Calculated properties

Task: estimate the HSE06 on r2SCAN geometries result for an O atom (bonded to 1 In, 1 Ga and 1 Zn; 3.35 Å from the defect) at interstitial H (charge -1; as H on metal; nearest metals Zn at 1.7 Å, Zn at 1.8 Å, Zn at 2.9 Å, In at 3.0 Å and Ga at 3.6 Å) in amorphous InGaZnO4 with a low mass density of 5.24 g cm⁻³ (remark: such values missed their lab check; a learned potential made the glass; usually not the lowest form at this charge; includes a lasting rearrangement of the glass).
Answer: C_Q (e²qQ/h) of ¹⁷O 5.21 MHz